Calculations on TiPtPdAu (I-4m2) with hybrid DFT (HSE06) yield a N(E) within ~0.2 eV of E_F of 0.296 states/eV per atom and a mean carrier speed at the Fermi energy of 6.242 10⁵ m/s.

Calculations on the (10-11) face of ScPd3Au3 (R-3) (11.8 Å thick layer) with v2-sregTM yield a N(E) within ~0.2 eV of E_F of 0.442 states/eV per atom.

With HISS, we obtain for the (101) face of Sc3Ru2Al (P4/mmm) (12.3 Å thick layer) a N(E) within ~0.2 eV of E_F of 0.459 states/eV per atom.

Calculations on the (110) face of Ti2TaMo3 (P4mm) (8.9 Å thick layer) with hybrid DFT (HSE06) yield a N(E) within ~0.2 eV of E_F of 0.714 states/eV per atom.

Calculations on the (10-10) surface of Mg3NiIn3Ge2 (P-62m) (6.3 Å film) with DFT (r2SCAN) yield a N(E) within ~0.2 eV of E_F of 0.453 states/eV per atom.

With DFT (r2SCAN), we obtain for the (001) surface of CaCoGa4 (Pmma) (13.5 Å film) a N(E) within ~0.2 eV of E_F of 0.475 states/eV per atom.

With DFT (PBEsol), we obtain for the (100) face of CaNi2P4 (Fddd) (3.8 Å thick layer) a N(E) within ~0.2 eV of E_F of 0.390 states/eV per atom.

With HISS, we obtain for the (110) face of Zr4In2N (I41/amd) (7.8 Å thick layer) a N(E) within ~0.2 eV of E_F of 0.493 states/eV per atom.

With DFT (LDA), we obtain for the (001) surface of TiNbAu (P4/nmm) (9.2 Å film) a N(E) within ~0.2 eV of E_F of 1.204 states/eV per atom.

With hybrid DFT (HSE06), we obtain for the (0001) face of Nb2Mo3 (R-3m) (9.2 Å thick layer) a N(E) within ~0.2 eV of E_F of 0.839 states/eV per atom.

Calculations on the (101) face of Ta5Mo4Ni (P4/mmm) (9.4 Å thick layer) with HSE12s yield a N(E) within ~0.2 eV of E_F of 0.735 states/eV per atom.

With hybrid DFT (HSE06), we obtain for MnCoGa (I4mm) a N(E) within ~0.2 eV of E_F of 0.194 states/eV per atom, a spin polarization near the Fermi level of 22.04 % and a maximum site-projected spin moment of 3.768 Bohr magnetons.

With HISS, we obtain for the (110) face of Ta5Fe (P4/mmm) (9.0 Å thick layer) a N(E) within ~0.2 eV of E_F of 0.591 states/eV per atom, a spin polarization near the Fermi level of 1.50 % and a maximum site-projected spin moment of 2.589 Bohr magnetons.

With HISS, we obtain for YbFeGe (C2/m) a N(E) within ~0.2 eV of E_F of 0.365 states/eV per atom, a spin polarization near the Fermi level of 6.26 % and a maximum site-projected spin moment of 2.955 Bohr magnetons.

With SOGGA, we obtain for the (101) face of MgHf4Zr5 (P4/mmm) (9.3 Å thick layer) a N(E) within ~0.2 eV of E_F of 1.468 states/eV per atom.

Calculations on the (001) face of Ga2Al (P4/mmm) (18.4 Å thick layer) with PBEsol+SOC yield a N(E) within ~0.2 eV of E_F of 0.354 states/eV per atom.

Calculations on a film, in (101) orientation, of TiBi2 (roughly 9 angstroms thick) with hybrid DFT (HSE06) yield a N(E) within ~0.2 eV of E_F of 0.504 states/eV per atom.

With vdW-DF3-opt1, we obtain for ZrCoBC (P4/nmm) a N(E) within ~0.2 eV of E_F of 0.306 states/eV per atom.

Calculations on the (100) face of Nb4Pt (Fmmm) (5.2 Å thick layer) with hybrid DFT (HSE06) (remark: doubtful) yield a N(E) within ~0.2 eV of E_F of 0.621 states/eV per atom.

Calculations on the (10-10) face of Nb4V2C3 (P31m) (18.2 Å thick layer) with DFT (PBEsol) yield a N(E) within ~0.2 eV of E_F of 0.634 states/eV per atom.

With DFT (r2SCAN), we obtain for the (001) face of NbIrB3 (Cmcm) (9.5 Å thick layer) a N(E) within ~0.2 eV of E_F of 0.210 states/eV per atom.

Calculations on the (10-10) surface of Mg2LaAu4Zn (R-3m) (3.9 Å film) with r2SCAN+D3(BJ) yield a N(E) within ~0.2 eV of E_F of 0.440 states/eV per atom.

Calculations on the (110) surface of Sc8C2O (C2/m) (16.8 Å film) with DFT (PBEsol) yield a N(E) within ~0.2 eV of E_F of 1.181 states/eV per atom.

Calculations on the (11-20) surface of RuPt (R-3m) (8.1 Å film) with MS-PBEl yield a N(E) within ~0.2 eV of E_F of 1.544 states/eV per atom.